DFT results

Task: estimate the r2SCAN meta-GGA result for a sheet of 4Hb-TaSe2 (space group P63/mmc) (2 layers).
Answer: calculated band gap 0.00 eV
Experimentally, bulk TaSe2 (phase not stated) has a band gap of 0 eV (a metal, no gap).

Q: What does MACE-MPA-0+D3(BJ) (machine-learned potential) give for Ga1 In1 O6 Sc2 (space group R3, No. 146)?
A: The volume is 11.5 Å³ per atom.

Q: What does DFT-LDA give for the hexagonal CdTe(10-10) surface (space group P63mc, No. 186) (4.0 Å thin film) (remark: doubtful: it includes the strain energy of another functional's geometry)?
A: The surface energy is 0.29 J/m².

Task: estimate the DFT (PBE) result for a neutral Cl-on-Br antisite (ClBr) in ordered LiCl0.5Br0.5 (space group R-3m, No. 166) (28-atom host supercell).
Answer: mean outward shift of the defect site's first shell of neighbours -0.107 Å and largest shift of a host atom 0.108 Å

Q: What does DFT (PBE) give for the Ti(001) surface (space group Fm-3m, No. 225) (8.2 Å thin film)?
A: The mean distance to the nearest neighbour is 2.759 Å, the distance between the film's outermost nuclei is 6.211 Å and the shortest distance between two atoms is 2.759 Å.

Task: estimate the HSE06 hybrid DFT result for the (110) surface of rock-salt MgSe (space group Fm-3m) (11.7 Å film).
Answer: calculated band gap 2.05 eV
When bulk MgSe (zincblende, F-43m) is measured, the band gap is 4.0 eV.

Q: What does DFT (PBE) give for the tetragonal Pt2Si(100) surface (9.8 Å thin film)?
A: The work function is 5.32 eV.
In experiments on Pt2Si (I4/mmm), the work function is 5.6 eV.

Task: estimate the MACE-MPA-0 (machine-learned potential) result for Ba2 In1 O6 Ta1 (space group P4/mmm, No. 123).
Answer: volume 14.9 Å³ per atom

Q: What does vdW-DF-cx give for Sr substituting for Ba in BaZnOS (space group Cmcm) (1 in 8) (remark: doubtful: it includes the strain energy of another functional's geometry)?
A: The substitution energy is 0.16 eV.

Q: What does DFT (PBE) give for NbW2Si6 (space group C2/m)?
A: The energy of formation is -0.38 eV per atom.

Q: What does EAM (force field) give for Mo3 Ta1 (space group Fm-3m, No. 225)?
A: The volume is 16.1 Å³ per atom.

Task: estimate the DFT-LDA result for a two-dimensional (2D) nanosheet of Mo1 Se1 Te1 (space group P-3m1, No. 164) (2 layers thick).
Answer: electron affinity 4.56 eV

Q: What does DFT-LDA give for the perovskite NaSbO3(100) surface (11.0 Å thin film)?
A: The calculated smallest direct gap is 0.856 eV.
Measurements on bulk NaSbO3 (ilmenite, R-3) find a band gap of 3.6 eV.

Task: estimate the PBE+D3(BJ) result for As1 S12 Sb7 (space group Pm, No. 6).
Answer: mean electron mass 0.44 electron masses

Q: What does DFT (PBEsol) give for the Al1 Ga2 In2 P5(010) surface (space group Cm, No. 8) (4.0 Å thin film)?
A: The mean distance to the nearest neighbour is 2.334 Å, the distance between the film's outermost nuclei is 2.716 Å and the shortest distance between two atoms is 2.282 Å.

Task: estimate the DFT (PBEsol) result for the (110) surface of TiMoSi4 (space group F222) (4.0 Å film).
Answer: work function 4.16 eV

Task: estimate the PET-MAD-S 1.6 (machine-learned potential) result for the Al1 In1 N5 Sc3(110) surface (space group I4mm, No. 107) (8.9 Å thin film).
Answer: surface energy 1.13 J/m²

Q: What does WC give for Fe3 Ni2 (space group C2/m, No. 12)?
A: The density of states within about 0.2 eV of the Fermi level is 0.830 states/eV per atom, the spin polarisation near the Fermi level is -58.29 % and the largest spin moment on one atom is 2.653 μB.
Experiment gives Fe0.6Ni0.4 (alloy, Fm-3m) an ordered moment of 2.44 μB (polycrystal, for Fe, 298 K, disordered, neutron scattering).

Q: What does DFT (PBE) give for a neutral In-on-Al antisite (InAl) (site 1 of 3) in ordered In0.4Al0.6Sb (space group P1, No. 1) (30-atom host supercell)?
A: The mean outward shift of the defect site's first shell of neighbours is 0.128 Å and the largest shift of a host atom is 0.146 Å.

Q: What does PBE+D3(BJ) give for In6 S1 Se3 Te2 (space group Cm, No. 8)?
A: The volume is 30.6 Å³ per atom.

Task: estimate the DFT (PBEsol) result for the (001) surface of orthorhombic PtSi (space group Pnma) (11.9 Å film).
Answer: surface energy 1.72 J/m²

Task: estimate the DFT (PBEsol) result for a neutral N vacancy (VN) in B2 N1 P1 (space group R3m, No. 160) (28-atom host supercell).
Answer: calculated widest gap near the Fermi level 0.552 eV and calculated gap between filled and empty levels 0.000 eV

Task: estimate the PW91 result for the T2-MgAl2C2(10-11) surface (space group P-3m1, No. 164) (5.2 Å thin film).
Answer: electron affinity 2.21 eV

Q: What does PET-OMat-S (machine-learned potential) give for Ga substituting for Si (site 2 of 3) in NbSi3C4 (space group P3m1) (1 in 12)?
A: The substitution energy is 1.36 eV.

Task: estimate the HSE06@PBE result for the β-TaNO(001) surface (7.7 Å thin film).
Answer: ionization potential 7.60 eV

Q: What does DFT (PBEsol) give for Sn substituting for Bi in Li2NbBiO6 (space group R3) (1 in 4)?
A: The calculated widest gap near the Fermi level is 1.637 eV and the calculated gap between filled and empty levels is 0.000 eV.

Q: What does DFT (PBE) give for the (110) surface of BaSrO2 (space group P4/mmm) (8.0 Å film) (remark: doubtful: the pseudopotential, basis or grid may have caused an error)?
A: The calculated band gap is 2.07 eV.

Task: estimate the DFT (PBE) result for the Ba1 O3 Se1(100) surface (space group P21/m, No. 11) (8.9 Å thin film).
Answer: electron affinity 0.95 eV

Task: estimate the DFT (PBEsol) result for Fe replacing Co (FeCo) in Co1 Pt1 Si4 (space group P4/mmm, No. 123) (on 1 of 4 sublattice sites).
Answer: density of states within about 0.4 eV of the Fermi level 0.259 states/eV per atom

Task: estimate the DFT-LDA result for a neutral Sn-on-Si antisite (SnSi) in ordered Sn0.5Si0.5O2 (space group P-421m, No. 113) (24-atom host supercell).
Answer: mean outward shift of the defect site's first shell of neighbours 0.172 Å and largest shift of a host atom 0.216 Å

Q: What does DFT-LDA give for the monoclinic ZrO2(010) surface (10.5 Å thin film) (remark: doubtful: it includes the strain energy of another functional's geometry)?
A: The surface energy is 2.62 J/m².
Experiment gives ZrO2 (monoclinic, P21/c) a mean surface energy of 1.9 J/m² (surface enthalpy, derived from experimental data).

Task: estimate the PW91 result for Al1 Si1 Ti1 (space group Fdd2, No. 43).
Answer: density of states within about 0.4 eV of the Fermi level 0.787 states/eV per atom